First-principles data

According to r2SCAN+U+rVV10, MnAgSbO$_{4}$F$_{2}$ in P$\bar{1}$ has a crystal density of 5.23 g cm⁻³ and an energy relative to competing phases of 70 meV/atom.
At the r2SCAN+U level, NiSr$_{3}$O$_{4}$ in R$\bar{3}$c shows a crystal density of 5.16 g cm⁻³ and an energy relative to competing phases of 115 meV/atom.
At the r2SCAN+rVV10 level, wurtzite AlSb shows a crystal density of 4.23 g cm⁻³ and a cohesive energy E$_{c}$ of 3.50 eV/atom. When AlSb (F-43m) is measured, the density is 4.26 g/cm³ (300 K) and the cohesive energy is 3.6 eV per atom.
At the r2SCAN+rVV10 level, GaBiO$_{3}$ in Cm shows a crystal density of 8.46 g cm⁻³, an energy relative to competing phases of 16 meV/atom and a cohesive energy E$_{c}$ of 4.53 eV/atom.
At the r2SCAN+U level, β-Cr$_{2}$P$_{2}$O$_{7}$ shows a crystal density of 3.57 g cm⁻³ and an energy relative to competing phases of 45 meV/atom.
According to r²SCAN, InAu$_{2}$LaO$_{4}$ in P2$_{1}$2$_{1}$2$_{1}$ has a crystal density of 8.98 g cm⁻³, an energy relative to competing phases of 106 meV/atom and a cohesive energy E$_{c}$ of 4.80 eV/atom.
According to r²SCAN, GaKO$_{2}$ in R3 has a crystal density of 3.42 g cm⁻³ and a cohesive energy E$_{c}$ of 4.31 eV/atom. Measurements on GaKO2 (Pbca) find a density of 3.78 g/cm³.
According to r²SCAN, IrAu$_{2}$O$_{3}$ in Pmn2$_{1}$ has a crystal density of 12.31 g cm⁻³, an energy relative to competing phases of 48 meV/atom, a cohesive energy E$_{c}$ of 4.21 eV/atom and a density of states at the Fermi energy of 0.32 per eV per atom.
At the GGA-PBEsol level, Co$_{9}$V$_{3}$Si$_{4}$ in Pm$\bar{3}$m shows a crystal density of 7.61 g cm⁻³, an energy relative to competing phases of 68 meV/atom and a density of states at the Fermi energy of 1.14 per eV per atom.
According to r²SCAN, MoSc$_{4}$N$_{4}$ in I4/m has a crystal density of 5.01 g cm⁻³, an energy relative to competing phases of 257 meV/atom, a cohesive energy E$_{c}$ of 6.22 eV/atom and a density of states at the Fermi energy of 0.33 per eV per atom.
According to r²SCAN, antiperovskite CuCo$_{3}$N has a crystal density of 8.19 g cm⁻³, an energy relative to competing phases of 51 meV/atom, a cohesive energy E$_{c}$ of 4.52 eV/atom and a density of states at the Fermi energy of 0.34 per eV per atom.
At the r²SCAN level, CrHfMg$_{2}$C$_{2}$N$_{2}$ in P6$_{3}$/mmc shows a crystal density of 6.45 g cm⁻³, a cohesive energy E$_{c}$ of 5.54 eV/atom and a density of states at the Fermi energy of 0.084 per eV per atom.